Computed values

α-cristobalite SiO2(101) with 4.9 single silanols per nm², band of the C-C stretch of CH bonded to two C and Hf (the higher in wavenumber of 2 such; 2 modes per cell) at the reacting site after the step O-Hf(C5H5)(NMe2)(OH)* + H2O → O-Hf(C5H5)(OH)2* + HNMe2 (earlier: HfCp(NMe2)3 binds at O-H and loses NMe2 as HNMe2, then H2O replaces the grafted group's NMe2 with OH, releasing HNMe2), 1.6 nm² cell; rev-vdW-DF2 (remark: such values missed their lab check in r2SCAN+rVV10; the product may have lower forms); intensity-weighted band center in the harmonic approximation: 1356 1/cm
amorphous InGaZnO4 of low density (5.24 g/cm³), O atom (of a hydroxyl; neighbours Zn at 1.90 Å (which has 4 O), In at 2.14 Å (5 O); H at 0.972 Å; 0.97 Å from the defect) at interstitial H (charge +1; as a hydroxyl; nearest metals Zn at 2.5 Å, In at 2.7 Å, Zn at 3.0 Å, Zn at 3.1 Å and Ga at 3.4 Å), 1 eV broadening, energy scale calibrated to ZnO's measured peak; r2SCAN with half a core hole (remark: such values missed their lab check; a learned potential made the glass; includes a lasting rearrangement of the glass); photon energy at which the O K-edge absorption cross section first reaches 0.25 Mb: 533.45 eV; O K-edge absorption centroid position in the 528–548 eV window: 539.97 eV; O K-edge XANES peak energy (peak 1 of 2): 538.5 eV; energy position of oxygen K-edge XANES peak 2 of 2: 544.8 eV
AlN, nitrogen-site sulfur next to aluminum-site zirconium, charge 0, spin 1, about C3v symmetry, nucleus: N with 4 Al at 1.92 to 1.96 Å and 1 Zr at 2.46 Å, 2.46 Å from the atom with the most spin; r2SCAN on HSE06 geometries; quadrupolar coupling constant C$_{Q}$ for nitrogen-14: 0.38 MHz; integrated spin magnetization in the atom's Voronoi volume: 0.070 electrons
amorphous In-Ga oxide (In:Ga = 2:1), In atom (with a share of the trapped electrons; neighbours O at 2.16, 2.17, 2.20 and 2.64 Å; nearest metal In at 2.83 Å; 4.54 Å from the defect) at interstitial H (charge -1; as a hydroxyl; nearest metals Ga at 2.5 Å, In at 2.6 Å, In at 2.7 Å, Ga at 2.8 Å and In at 3.5 Å); HSE06 on r2SCAN geometries (remark: such values missed their lab check, which had only other elements; a learned potential made the glass; it may ionize in a larger cell; metals trap two of the electrons, and in HSE06 such forms are almost never as stable as charge +1); C_Q(¹¹⁵In): -401 MHz; quadrupolar asymmetry: 0.18
rupture of the Si–O linkage of Si(OSiH$_{3}$)$_{3}$-OH (a molecular model of SiO$_{2}$) in water on attack by HO$_{2}$⁻ (whose O–O linkage stays intact), 3 additional explicit water molecules, 1 M etchant, associative mechanism; r2SCAN-D4/SMD//B3LYP-D4 (remark: this method missed its lab check); Gibbs free energy change at 25 °C from the separated reactants to transition state 1 (Si-O bond-forming step): 21.8 kJ mol⁻¹; ΔG of the first intermediate (adduct) vs. separated reactants at 25 °C: 0.1 kJ mol⁻¹; relative free energy of the second transition structure (H transfer) at 25 °C, with the sum of the isolated reactants set to zero: 32.9 kJ mol⁻¹; ΔG(separated reactants → adduct Int2) at 25 °C: 32.0 kJ mol⁻¹; ΔG(TS3, Si–O cleavage) vs. separated reactants at 25 °C: 47.5 kJ mol⁻¹
monoclinic ZrO$_{2}$, zirconium-site cobalt, charge +1, spin 2, about C1 symmetry, nucleus: O with 1 Co at 1.94 Å and 3 Zr at 2.23 to 2.35 Å, 1.94 Å from the atom with the most spin; PBEsol on HSE06 geometries (remark: a lower, rearranged state exists; the ground state is unsure; another electronic state than HSE06's); ¹⁷O isotropic hyperfine coupling constant: -2.85 MHz; anisotropic ¹⁷O hyperfine coupling constant b (A∥ = a + 2b): 1.77 MHz; ¹⁷O quadrupole coupling constant: -4.09 MHz; integrated spin magnetization in the atom's Voronoi volume: 0.088 electrons
bare (0001) β-Si$_{3}$N$_{4}$, Cl atom (bonded to Si, and to Si of the surface; Cl-Si 2.22 Å, Cl-surface Si 2.25 Å; one of 2 alike) of intact adsorbed SiHCl3, coverage 0.67 × 10¹⁴ cm⁻²; PBEsol ΔSCF on r2SCAN+rVV10 geometries (remark: its lab check passed, but had no case like this; the surface is metastable, as it has a lower form; at best metastable, as a reacted form is lower); E$_{B}$(Cl 2p3/2) (adsorbate-free surface E$_{vac}$ = 0, calibrated to one experimental line): 206.53 eV
the reaction Hf(N(CH3)2)Cp(NH)* → Hf(N(CH3)2)CpN* + H* on Hf/N-terminated HfN(100); optB88-vdW//rev-vdW-DF2 (remark: this method puts whole depositions too far uphill); ΔE$_{rxn}$ (species adsorbed separately): 0.24 eV
a single F adatom on bare InAs(110); r2SCAN+rVV10; nearest-neighbour distance to In at the saddle point for the most facile hop: 2.25 angstrom; z$_{TS}$ − z$_{top}$(clean) for the lowest-barrier hop: 0.19 angstrom; Bader charge at the transition state for the most favourable hop: -0.80 e; absolute Hirshfeld spin moment of the adatom at the saddle point of the easiest hop: 0.00 μ_B
WSi$_{2}$ (space group I4/mmm), bound P–vacancy pair, with the vacancy on the W site,, P coordinated by 7 Si and 1 W; RPBE on rescaled r2SCAN geometries (remark: not checked against measurements); binding energy of interstitial phosphorus to the vacancy excluding ZPE (positive for attraction): 4.36 eV; E$_{b}$(P–vacancy) for interstitial P (positive = bound, incl. r²SCAN ZPE): 4.38 eV
bixbyite In$_{2}$O$_{3}$, indium-site gallium next to indium-site molybdenum, charge +2, spin 1/2, on the In site with 6 O at a mean 2.19 Å and the In site with 6 O at a mean 2.19 Å, about C1 symmetry, nucleus: Mo with 6 O at 1.82 to 2.21 Å, part of the defect and with the most spin; HSE06 hybrid DFT (remark: not checked against measurements); quadrupole coupling constant e²qQ/h of ⁹⁵Mo: -2.75 MHz; η$_{EFG}$: 0.32
amorphous indium-zinc oxide (2:1 In:Zn), H atom (neighbours In at 1.79 Å (which has 5 O), In at 2.31 Å (5 O); nearest O at 2.31 and 2.58 Å) at an O vacancy holding two H (charge 0; as two H on metals; the missing O was bonded to 4 In; nearest metals In at 1.9 Å, In at 2.1 Å, In at 2.4 Å, In at 2.6 Å and In at 3.4 Å); LAK on r2SCAN geometries (remark: such values missed their lab check, which had only other elements; a learned potential made the glass); C_Q (e²qQ/h) of ²H: 0.046 MHz; quadrupolar asymmetry: 0.30